Simulation summary

With DFT (r2SCAN), we obtain for an added carbon atom in amorphous Ta50N32O18 (in one cell, at the highest saddle of the easiest endless path, with nearby atoms N 1.46, Ta 2.15, Ta 2.17, Ta 2.26, Ta 2.27, Ta 2.60 Å away, without zero-point energy) (remark: not checked against measurements; a most stable site has a host atom moved to another place, and a lower one may have been missed; for H in metallic glasses such barriers are mostly above the measured ones; a learned potential made the glass) an activation energy of the diffusion coefficient of 4.03 eV.